- MnFeCo2 [P4/mmm], (110) surface: r²SCAN surface energy 2.55 J/m2
- HfTi5N5 [#12], dilute Mn solute: r²SCAN heat of solution of Mn 1.33 eV, heat of solution of Mn at saturation 1.39 eV, change of volume by one atom of Mn 0.5 Å³
- NaLi15Ta16O48 [#2]: r2SCANh volume 11.2 Å³/atom
- Mg7Pt2Au2 [I4/mmm]: r²SCAN mean energy of a set of vacancies 0.69 eV
- Sb2Te2S [#166]: HSE06+D3 net magnetic moment 0.00 μB/atom
- kesterite Cu2BeSnSe4: r2SCAN+rVV10 density 5.57 g/cm³, energy above competing phases 19 meV/atom, cohesive energy 3.78 eV/atom
- Ag2CdGeS4 [Pna21]: the study of doping limits (r2SCAN, against HSE06's band edges) n-type doping limit below the conduction-band bottom 0.39 eV, p-type doping limit above the valence-band top 0.40 eV
- (100)-oriented Cr2Ru surface [#227]: r²SCAN work function 3.87 eV
- VMo3B4 [#38]: r²SCAN formation energy -0.62 eV/atom
- (111)-oriented yttrium zirconate pyrochlore surface: r²SCAN surface energy 0.97 J/m2
- SnSiSe4 [#82]: r²SCAN formation energy -0.46 eV/atom
- Pb2Pa2O7 [Fd-3m], neutral O vacancy: r²SCAN (remark: unsure) change of the net moment by a vacancy 0.00 μB